Co₂NiRuSi₈ (P4/mmm), Cu_Co, 1 in every 4 substituted; PBEsol; energy of substitution: 1.5 eV